Na2Sn2O3 in #155; r²SCAN; ρ: 4.48 g/cm3; formation energy with respect to competing phases: 133 meV atom⁻¹; cohesive energy E_c: 3.97 eV/atom
SrHf2N3 in P-3m1; phonons alone in PBEsol, at 300 K; electron mean free path at 300 K: 7.9 nm
Ag2GaSe2I in Cc; r²SCAN+rVV10; ρ: 6.14 g/cm3; formation energy with respect to competing phases: 54 meV atom⁻¹; cohesive energy E_c: 3.08 eV/atom
Zr2CuSb3 in #115; r²SCAN; r2SCAN resistivity of a square wire of width 8 nm at 300 K: 52.1 μΩ-cm